{"formula": "Li7SbO6", "sg": "R3, No. 146", "case": "[1-100], [11-20] shear strain component = +3.6%", "xc": "RPBE", "remark": "doubtful", "harmonic mean of the directional hole effective masses [m₀]": 4.445}
{"formula": "Ba2ZrPbO6", "sg": "P4/mmm", "case": "-1.2% biaxial strain in the (001) plane", "xc": "PBEsol", "remark": "doubtful", "harmonic mean of the directional hole effective masses [m₀]": 0.564}
{"formula": "TlCl", "sg": "F-43m", "measured": "TlCl (Pm-3m): hole mass = 0.98 m_e (along perpendicular to [100], polaron mass, X point, perpendicular to 100, cyclotron resonance)", "xc": "PBE", "harmonic mean of the directional hole effective masses [m₀]": 1.732}
{"formula": "ordered InTe0.125S0.125Se0.75", "sg": "Cm, No. 8", "case": "-1.6% (100) biaxial strain", "xc": "r2SCAN+D3(BJ)", "harmonic mean of the directional hole effective masses [m₀]": 0.285}
{"formula": "H2SeO3", "sg": "P1, No. 1", "case": "at 2 GPa", "xc": "rev-vdW-DF2", "harmonic mean of the directional hole effective masses [m₀]": 2.230}
{"formula": "ordered MoS1.25Se0.75", "sg": "P3m1, No. 156", "case": "+1.2% (0001) biaxial strain", "xc": "optB88-vdW", "remark": "doubtful: the gap is so narrow that the bands may be inverted", "harmonic mean of the directional hole effective masses [m₀]": 0.836}
{"formula": "PbAl2HfO6", "sg": "R32", "xc": "PBEsol", "harmonic mean of the directional hole effective masses [m₀]": 1.314}
{"formula": "ordered InTe0.5Se0.5", "sg": "Cm, No. 8", "case": "ε_[100] = -1.6%, uniaxial", "xc": "PBE+D3(BJ)", "remark": "doubtful: the gap is so narrow that the bands may be inverted", "harmonic mean of the directional hole effective masses [m₀]": 0.111}
{"formula": "ZrSn4S8Se2", "sg": "P3m1, No. 156", "xc": "WC", "harmonic mean of the directional hole effective masses [m₀]": 0.557}
{"formula": "WO3", "sg": "P4/nmm, No. 129", "case": "+1.5% (001) biaxial strain", "xc": "PBEsol", "remark": "doubtful", "harmonic mean of the directional hole effective masses [m₀]": 1.711}
{"formula": "Bi2S3", "case": "2D sheet, isotropic in-plane strain of -2%", "xc": "PBEsol+D3(BJ)", "harmonic mean of the directional hole effective masses [m₀]": 0.388, "E(ε) − E(0) [meV per atom]": 6.013, "average in-plane stress σ_2D (+ tensile, − compressive) [N/m]": -1.453}
{"formula": "ordered Mg0.4Zn0.6Se", "sg": "R3m, No. 160", "xc": "PBE", "harmonic mean of the directional hole effective masses [m₀]": 0.338}
{"formula": "MgCdZn8Se10", "sg": "P3m1", "case": "+1.5% biaxial strain in the (10-10) plane", "xc": "PBEsol", "harmonic mean of the directional hole effective masses [m₀]": 0.405, "E(ε) − E(0) [meV per atom]": 3.237, "⟨σ_∥⟩ (tension positive) [GPa]": 1.549}
{"formula": "ordered In0.25Ga0.75Se0.5S0.5", "sg": "P3m1, No. 156", "xc": "PBE+D4", "harmonic mean of the directional hole effective masses [m₀]": 0.289}
{"formula": "YInAl2N4", "sg": "C2/m, No. 12", "xc": "WC", "remark": "doubtful", "harmonic mean of the directional hole effective masses [m₀]": 1.003}
{"formula": "β-tridymite SiO2", "sg": "P6_3/mmc, No. 194", "case": "at 2 GPa", "xc": "GLLB-SC", "remark": "doubtful", "harmonic mean of the directional hole effective masses [m₀]": 1.716}